GGA-PBE predicts that a neutral Zn vacancy (site 2 of 3) in MgZn2Te3 (Pmm2) (24-atom cell) has a calculated largest eigenvalue gap in the neighborhood of the Fermi level of 1.214 eV and a calculated electronic gap between occupied and empty levels of 0.000 eV.
revPBE predicts that MoPt2-type Ni2V has a density of states N(E) averaged over approximately EF ± 0.2 eV of 0.854 states/eV per atom and a mean Fermi speed of 3.485 10⁵ m/s.
GGA-PBE predicts that the (11-20) surface of GaAlP2 (P3m1) (9.6 Å film) (remark: doubtful: it includes the strain energy of another functional's geometry) has a specific surface energy of 0.75 J/m2.
LDA predicts that the (001) surface of MoPt (Pmma) (9.8 Å film) has a density of states N(E) averaged over approximately EF ± 0.2 eV of 0.872 states/eV per atom.
LDA predicts that a (11-20) slab of copper thiogallate (P3m1) (7.5 Å thick) has a valence band maximum below the vacuum level of 5.47 eV.
GGA-PBE predicts that an isolated sheet of HfSeTe (P3m1) (2 ML) (remark: doubtful: it includes the strain energy of another functional's geometry) has an energy of cleavage of -0.06 J/m2.
GGA-PBE predicts that a (100) slab of O4RuTa (Cmmm) (9.6 Å thick) has a density of states N(E) averaged over approximately EF ± 0.2 eV of 0.749 states/eV per atom.
GGA-PBEsol gives zinc-blende ZnSe an a-axis length of 5.638 Å, a crystal density of 5.350 g/cm3, a mean NN distance of 2.441 Å and an average distance d_avg from Se to the 4 nearest atoms of 2.441 Å. In the lab, it shows a = 5.67 Å (zincblende, 300 K) and a density of 5.26 g/cm³ (theoretical density).